Calculated properties

According to r2SCAN meta-GGA, Gd2ZnGeO6 (space group P2_1/c) has a crystallographic density Dx of 8.03 g/cm³, a ΔE vs. competing phases of 18 meV per atom and a cohesive energy (E_coh) of 5.83 eV per atom. According to r2SCAN meta-GGA, ZrIn2 (space group I4_1/amd) has a magnetization M of 0.00 Bohr magnetons per atom. According to G0W0@r²SCAN (with r²SCAN's spin-orbit coupling added), Sr4OI6 (space group P63mc) has a calculated smallest direct gap from G0W0 with spin-orbit coupling of 5.58 eV and a lowest direct bandgap relative to the fundamental bandgap (one-shot GW with spin-orbit interaction) of 0.00 eV. According to r²SCAN+rVV10, ScTeCl (space group Pmmn) has a crystallographic density Dx of 4.02 g/cm³, a ΔE vs. competing phases of 43 meV per atom and a cohesive energy (E_coh) of 4.53 eV per atom. According to r²SCAN+rVV10, TaS4I (space group P2/m) has a magnetization M of 0.00 Bohr magnetons per atom. According to r²SCAN+rVV10, EuCuScS3 (space group Cmcm) has a heat of formation of -1.88 eV per atom. At the r2SCAN meta-GGA level, Li4Ca3Si2N6 (space group P-1) shows a cell volume per atom of 11.1 Å³ per atom. At the HSE06 hybrid DFT level, pyroxene-type BiGaO3 shows a heat of formation of -1.54 eV per atom.